SevenNet-l3i5 (machine-learned potential) gives Zr3Ni4Ge4 (space group Immm, #71) ((001) in-plane biaxial strain of -2.4%) an energy relative to the unstrained cell of 16.44 meV/atom and a mean in-plane stress, positive in tension of -7.553 GPa. HSE06 predicts that Mg2PN3 (space group Cmc21) (+2.4% biaxial strain in the (100) plane) (remark: doubtful: two programs disagree under PBEsol) has an energy relative to the unstrained cell of 11.51 meV/atom. r2SCAN+SOC predicts that AgAlS2 (space group Pna21, #33) (uniaxially strained by +3% along [001]) has an energy relative to the unstrained cell of 5.095 meV/atom and a uniaxial stress, positive in tension of 2.616 GPa. SevenNet-0 (machine-learned potential) gives Nb2Co3Cu (space group R-3m, #166) (+2% (10-10) biaxial strain, out-of-plane dimension fixed) an energy relative to the unstrained cell of 13.95 meV/atom and a mean in-plane stress, positive in tension of 8.223 GPa.